First-principles data

| formula | system | method | remark | result |
|---|---|---|---|---|
| unsupported (110) nanosheet comprising 8 cationic layers of orthorhombic Pca21-HfO<sub>2</sub> | polarization along c, fluorine substituted for oxygen 2:1 on both surfaces, 1 O replaced per surface per 36 Å² cell | one-shot HSE06 on r2SCAN+rVV10 orbitals and geometries | not checked against measurements; the k-mesh can miss a band edge | mean ionization potential (IP) of the top and bottom surfaces 8.91 eV; electron affinity averaged over both surfaces 2.89 eV; calculated E<sub>g</sub> (counting any surface states) 6.02 eV |
| unsupported (111) nanosheet comprising 5 cationic layers of orthorhombic Pca21-ZrO<sub>2</sub> | polar axis [001], H<sub>2</sub>O-covered surfaces (4 H<sub>2</sub>O/46 Å² each) | one-shot HSE06 on r2SCAN+rVV10 orbitals and geometries | this method missed its lab check; some molecules are loosely bound and turn easily; sensitive to the arrangement of H; the k-mesh can miss a band edge | ionization energy (IE) from the bulk VBM at the face with positive polarization charge 5.93 eV; ionisation energy from the bulk band edge (polarisation's negative face) 9.01 eV |
| free-standing (111) slab of monoclinic (P21/c) Hf<sub>0.5</sub>Zr<sub>0.5</sub>O<sub>2</sub> with 4 cation layers | Hf planes alternating with Zr planes, no capping or adsorbates | HSE06 on r2SCAN+rVV10 geometries | not checked against measurements; the k-mesh can miss a band edge | mean ionization potential (IP) of the top and bottom surfaces 7.82 eV; electron affinity averaged over both surfaces 2.38 eV; calculated E<sub>g</sub> (counting any surface states) 5.45 eV |